CaBe$_2$Ge$_2$ (space group P4/nmm), (100) facet, thickness t = 10.1 Å by r2SCAN+D3(BJ) (remark: doubtful: it includes the strain energy of another functional's geometry) → specific surface energy 1.23 J/m2
Fe$_2$P$_2$S$_3$Se$_3$ (space group Cm) by DFT (LDA) → total magnetic moment per atom 0.76 μB/atom
B1 LuS, (001) facet, thickness t = 10.6 Å by DFT-PBEsol (remark: doubtful: the k-mesh, or the interpolation on it, may be too coarse) → N(E) within ~0.2 eV of E$_F$ 0.458 states/eV per atom
MgCd2Zn2HgO6 (space group Cm) by SevenNet-l3i5 (machine-learned potential) → polycrystalline shear wave velocity 1.983 km s⁻¹, elastic Debye temperature θ$_D$ 272.0 K
Ti6CN5 (space group P-1), Se substituting for N (site 1 of 3), 1 in 10 by r2SCAN+SOC (remark: doubtful: it includes the strain energy of another functional's geometry) → ΔE$_{sub}$ 4.97 eV
GaAlP$_2$ (space group P$\bar{4}$m2), (100) facet, thickness t = 13.6 Å by DFT-PBE → ⟨d$_{NN}$⟩ 2.363 Å, film thickness (nucleus to nucleus) 12.10 Å, minimum distance between any two atoms 2.333 Å
CuAu-ordered AlGaN$_2$ by DFT-PBEsol → enthalpy of mixing ΔH$_{mix}$ from the F$\bar{4}$3m end members GaN and AlN 2.034 meV per atom
GeSe, Pb substituting for Ge in a sheet, 1 in 16 by revPBE (remark: doubtful) → CBM depth below vacuum 3.07 eV
Al$_2$PAs (space group P3m1), (11$\bar{2}$0) facet, thickness t = 15.7 Å by DFT-PBEsol → CBM depth below vacuum 3.93 eV
CdZnSeTe (space group P3m1), Ag substituting for Cd (next to 4 Te), 1 in 8 by DFT-PBE (remark: doubtful: the moment doesn't fit the electron count, so bands are partly filled on this k-mesh) → total spin magnetic moment of the cell 0.546 Bohr magnetons, largest atomic spin magnetic moment 0.137 Bohr magnetons
beta-HgS (space group F$\bar{4}$3m), (110) facet, thickness t = 12.5 Å by r2SCAN+rVV10 → CBM depth below vacuum 5.09 eV
MgCdZnO$_3$ (space group P3m1) by HSE06@PBE → calculated largest gap near E$_F$ 2.730 eV, calculated gap between the highest occupied and lowest unoccupied levels 2.730 eV